With DFT-HSE06, we obtain for Pt on Si's site in 4H-SiC (P63mc) (4H polytype, charge +1, spin 1/2, on the hexagonal site of Si, about Cs symmetry, nucleus: Si with 4 C at 1.87 to 1.90 Å, 3.14 Å from the atom with the most spin) (remark: the isotropic part lacks core polarization) an eigenvalue of A(²⁹Si) closest to zero of -19.0 MHz, a ²⁹Si hyperfine parameter A2 (principal values ordered by magnitude) of -19.2 MHz and a ²⁹Si principal hyperfine coupling constant of largest magnitude of -23.7 MHz.

Calculations on the Ga–Se complex (Ga_Si–Se_Si) in silicon (Si) (charge 0, spin 1/2, about C3v symmetry, nucleus: Si with 3 Si at 2.34 Å and 1 Se at 2.49 Å, with the most spin, mean of 3 alike) with DFT-HSE06 (remark: probably depends on the cell's size; the isotropic part lacks core polarization) yield an eigenvalue of A(²⁹Si) closest to zero of -13.9 MHz, a ²⁹Si hyperfine parameter A2 (principal values ordered by magnitude) of -14.0 MHz and a ²⁹Si principal hyperfine coupling constant of largest magnitude of -48.7 MHz.